When Hf3TaS2TeSe5 (space group Pm) is calculated with LDA (remark: doubtful: it includes the strain energy of another functional's geometry), the mixing energy relative to Hf3TaS2Se6 and Hf3TaS2Te6 in the P2/m structure is 9.418 meV atom⁻¹.